Computed values

Within r2SCAN+rVV10, a Se vacancy with added F near the interface of amorphous HfO2 on monolayer WSe2 (1.6 Å into the monolayer WSe2 from interface 1) (remark: one site in one model; includes a wider rearrangement of the stack; its depth differs with its charge; not checked against measurements) is found to have an energy gain on capture of a free F atom (positive if bound) without change of the charge state -1 of 5.84 eV, a binding energy (positive if bound) relative to a free F atom (Fermi level at mid-gap of monolayer WSe2) of 5.57 eV and a binding energy (positive if bound) relative to a free F atom (Fermi level at the CBM of monolayer WSe2) of 5.84 eV.

OH-covered am-Al2O3 in a rearranged geometry, with 5.4 × 10¹⁴ OH/cm² replaced by F (1.11 nm² cell) was studied in HSE06//r2SCAN+rVV10 (remark: a rebuilt layer, which a real surface needn't reach; one patch of a glass that a learned potential made), where its E_VBM − E_vac for the upper half of the slab equals -8.31 eV and its lowest empty level of the top half of the slab, measured from vacuum equals -2.20 eV.

Within HSE06, t-ZrO2:La (P42/nmc) with 18.8% La on the cation sublattice and 4.69% charge-compensating V_O on the O sublattice (stress-free, one quasi-random Zr26La6O61 cell) (remark: the same calculation in r2SCAN+rVV10 missed its lab check; the tetragonal cell is distorted, and is tetragonal only on average; nearer to cubic than to tetragonal) is found to have a ⟨ε^S⟩, static relative permittivity of 30.6, a lowest principal static dielectric constant at constant strain of 27.1, an intermediate principal static dielectric constant at constant strain of 29.4 and a maximum principal value of the clamped static dielectric tensor (constant strain) of 35.5.

Si(i) in 4H-SiC (4H polytype, charge -1, spin 1/2, about C1 symmetry, nucleus: Si with 2 C at 1.79 to 1.85 Å and 3 Si at 2.04 to 2.48 Å, part of the defect and with the most spin) was studied in r2SCAN on HSE06 geometries (remark: this charge is never the stable one; the isotropic part lacks core polarization), where its Si-29 contact hyperfine constant equals -226 MHz and its ²⁹Si anisotropic HFCC A_aniso (A∥ = A_iso + 2A_aniso) equals -54.7 MHz.